[PBEsol+U] Y₃BiRu₄O₁₄ (space group #166): wavenumber of the highest-lying longitudinal polar phonon = 679 1/cm
[HSE06 + spin-orbit coupling] Ti₃O₅(OH)₂ (space group #12), hole-type charge carriers (remark: The holes are so heavy that they may hop rather than move in bands, which the calculation assumes): thermopower S with 1e+18 carriers/cm³ at 600 K = 837 μV K⁻¹, thermopower S with 1e+19 carriers/cm³ at 600 K = 639 μV K⁻¹, thermopower S with 1e+20 carriers/cm³ at 600 K = 440 μV K⁻¹, thermopower S with 1e+21 carriers/cm³ at 600 K = 242 μV K⁻¹
[r2SCAN + spin-orbit coupling] AlGeP (space group #156) (remark: The undoped crystal's own electrons and holes change the coefficient by 10 μV/K or more up to 10¹⁸ per cm³ at 900 K, and the second set's often at heavier doping and lower temperature too. Those values hang on the gap, and on giving electrons and holes the same relaxation time. r2SCAN usually makes a gap too narrow. HSE06 gives these bands a gap of 1.20 eV): σ/τ (undoped, 600 K) = 0.0011 ×10¹⁸ per Ω m s, σ/τ (undoped, 900 K) = 0.039 ×10¹⁸ per Ω m s
[r2SCAN meta-GGA] FeTh₂S₅ (space group #15): specific heat at constant volume at 298 K = 0.272 kJ/(kg K)